Calculated properties

| Crystal | Space group | Case | Theory | Remark | Result |
|---|---|---|---|---|---|
| Nb4B2SnAs | P-6m2 | Mo substituting for Nb (site 1 of 2), 1 in 16 | HSE | - | density of states within about 0.4 eV of the Fermi energy 0.268 states/eV per atom |
| Zr3Zn3N | Fd-3m | Ti substituting for Zr, 1 in 12 | HSE | - | density of states within about 0.4 eV of the Fermi energy 0.533 states/eV per atom |
| ordered W1.5Mo1.5Pt | #99 | gallium substituting for platinum (Ga(Pt)) (next to 4 Mo and 8 W), 1 in 8 | HSE | - | density of states within about 0.4 eV of the Fermi energy 0.579 states/eV per atom |
| Sr3Ga2Al2 | #12 | thallium substituting for aluminum (Tl(Al)), 1 in 8 | HSE | - | density of states within about 0.4 eV of the Fermi energy 0.442 states/eV per atom |
| Hf3NbCN2 | #44 | neutral carbon vacancy (V(C)), 35-atom cell | GGA-PBEsol | - | density of states within about 0.4 eV of the Fermi energy 0.456 states/eV per atom |
| Ta3V2CN4 | P-6m2 | neutral C vacancy, 40-atom cell | r2SCAN+SOC | - | density of states within about 0.4 eV of the Fermi energy 0.342 states/eV per atom |
| NbMo3As6 | #8 | neutral interstitial boron atom (B(i)), 30-atom cell | r2SCAN+SOC | - | density of states within about 0.4 eV of the Fermi energy 0.397 states/eV per atom |
| V3Ag2SbS6 | #189 | - | HSEsol | - | density of states within about 0.4 eV of the Fermi energy 0.454 states/eV per atom |
| FeIr3 | #221 | - | GGA-PBEsol | doubtful: the cells may be in different spin or electronic states, so their differences needn't come from the stated change | density of states within about 0.4 eV of the Fermi energy 1.208 states/eV per atom; spin polarisation near the Fermi level 2.46 %; maximum spin magnetic moment on a single atom 0.753 Bohr magnetons |
| RhNiAuIn | #216 | neutral gold on the nickel site (Au(Ni)), 32-atom cell | HSEsol | - | density of states within about 0.4 eV of the Fermi energy 0.277 states/eV per atom |
| RuRhNiAl3 | P4mm | Cd substituting for Al (next to 6 Al, 4 Ni and 4 Ru), 1 in 12 | HISS | - | density of states within about 0.4 eV of the Fermi energy 0.189 states/eV per atom |
| La2Zn4SnGe3 | P-4m2 | neutral La vacancy, 30-atom cell | HSE | - | density of states within about 0.4 eV of the Fermi energy 0.189 states/eV per atom |